DFT results

Crystal & Case & Functional & Remark & d_O-Si [angstrom] & d(O–Si_ads) [angstrom] \\
\hline
α-cristobalite SiO2(101) with 4.9 single silanols per nm² & surface O atom (bonded to Si, and to Si of the adsorbate; 0.1 Å above the adsorbate-free surface's top heavy atom) beside the adsorbed product of the step O-SiH2(NEt2)* → O-SiH2(NHEt)* + CH2=CH2 (earlier: SiH2(NEt2)2 binds at O-H and loses NEt2 as HNEt2), coverage 0.61 per nm² & r2SCAN+rVV10 & the product may have lower forms & 1.60 & 1.62 \\